First-principles data

TiGeAs in No. 129, spin-orbit: if heavy
functional: DFT (r2SCAN)
line resistivity at 8 nm linewidth and 300 K (square cross-section, r2SCAN with any spin-orbit coupling correction): 34.1 uOhm cm

Mo4Ga3Al17 in No. 150, spin-orbit: if heavy
functional: DFT (r2SCAN)
line resistivity at 8 nm linewidth and 300 K (square cross-section, r2SCAN with any spin-orbit coupling correction): 36.7 uOhm cm

C54-TiSi2, spin-orbit: if heavy
functional: DFT (r2SCAN)
line resistivity at 8 nm linewidth and 300 K (square cross-section, r2SCAN with any spin-orbit coupling correction): 22.4 uOhm cm

Ca4ScN3 in R-3m, spin-orbit: if heavy
functional: DFT (r2SCAN)
line resistivity at 8 nm linewidth and 300 K (square cross-section, r2SCAN with any spin-orbit coupling correction): 21.4 uOhm cm
weight resistivity due to phonon scattering (T = 300 K): 19.6 μΩ cm g/cm³

Ca2NiCuH6 in No. 225, spin-orbit: if heavy
functional: DFT (r2SCAN)
line resistivity at 8 nm linewidth and 300 K (square cross-section, r2SCAN with any spin-orbit coupling correction): 14.4 uOhm cm

Pd2Ag2Zn in No. 139, spin-orbit: if heavy
functional: DFT (r2SCAN)
line resistivity at 8 nm linewidth and 300 K (square cross-section, r2SCAN with any spin-orbit coupling correction): 19.1 uOhm cm

Y2N in R-3m, spin-orbit: if heavy
functional: DFT (r2SCAN)
line resistivity at 8 nm linewidth and 300 K (square cross-section, r2SCAN with any spin-orbit coupling correction): 47.2 uOhm cm

Zr3B3N in Cmcm, spin-orbit: if heavy
functional: DFT (r2SCAN)
line resistivity at 8 nm linewidth and 300 K (square cross-section, r2SCAN with any spin-orbit coupling correction): 56.9 uOhm cm

Y3Cu2Al7 in No. 166
functional: DFT (r2SCAN)
line resistivity at 8 nm linewidth and 300 K (square cross-section, r2SCAN with any spin-orbit coupling correction): 38.6 uOhm cm
electron transport relaxation time τtr at 300 K (Drude model, r2SCAN, incl. any SOC correction): 15.4 fs
Ziman resistivity ρe-ph at T = 77 K (r²SCAN plus SOC correction, if any): 2.90 uOhm cm
intraband plasma energy at the r2SCAN level: 3.81 eV
temperature coefficient of the phonon-limited resistivity at 300 K (r2SCAN, with any spin-orbit correction): 0.378 % per K
resistivity anisotropy ρ_max/ρ_min (r2SCAN, with any spin-orbit correction): 1.26

Zr7N8 in No. 225, spin-orbit: if heavy
functional: DFT (r2SCAN)
line resistivity at 8 nm linewidth and 300 K (square cross-section, r2SCAN with any spin-orbit coupling correction): 27.3 uOhm cm

Li2ZnGa in F-43m, spin-orbit: if heavy
functional: DFT (r2SCAN)
line resistivity at 8 nm linewidth and 300 K (square cross-section, r2SCAN with any spin-orbit coupling correction): 19.8 uOhm cm

Mg2RhPdIn2 in No. 115, spin-orbit: if heavy
functional: DFT (r2SCAN)
line resistivity at 8 nm linewidth and 300 K (square cross-section, r2SCAN with any spin-orbit coupling correction): 16.0 uOhm cm